Computed values

formula, space group, system, experiment, functional, remark, result
TaW, Pm, -, -, DFT-LDA, -, atomic volume 16 A^3/atom
TaNbN2, P-6m2, -, -, DFT (PBE), doubtful: it includes the strain energy of another functional's geometry, ΔEf -1.1 eV per atom
hexagonal La2O3, P-3m1, "(001)-oriented surface, 18.1 Å film", -, DFT (PBE), -, ionisation energy 5.5 eV
PtCu2, P-3m1, "(11-20) surface, 4.0 Å film", -, DFT (PBEsol), -, mean density of states in a window of roughly ±0.2 eV centred on EF 0.835 states/eV per atom
theta-Al2O3, -, "(100)-oriented surface, 5.8 Å film", "bulk Al2O3 (α, R-3c): band gap 8.8 eV (300 K)", HSE06@PBE, -, calculated minimum direct band gap 6.017 eV
Al6C3SeS2, -, "(10-10)-oriented film, about 10 Å thick ({11-20} on the underlying hexagonal axes), with Ga for the outermost Al", -, DFT (PBEsol), -, calculated energy gap 1.4 eV
CrSiTe3, R-3, "sheet, 2 layers", -, vdW-DF-cx, -, CBM effective mass 0.63 m0
PVO4, I-4, "(100)-oriented surface, 10.5 Å film", -, WC, -, ionisation energy 6.6 eV